At the DFT (PBEsol) level, Cs₂Rb₄OTe₂ (C2/m, no. 12) shows a formation energy per atom of -1.03 eV atom⁻¹.
At the r2SCAN meta-GGA level, SrYZn2Ga2 (P-3m1) shows a formation energy per atom of -0.57 eV atom⁻¹.